Computed values

Hf₂ZrTiO₈ (P4̄2m, No. 111) was studied in DFT-PBEsol (remark: doubtful: it includes the strain energy of another functional's geometry), where its enthalpy of mixing ΔH_mix from the P4̄3m end members Zr₃TiO₈ and Hf₃TiO₈ equals 0.182 meV atom⁻¹.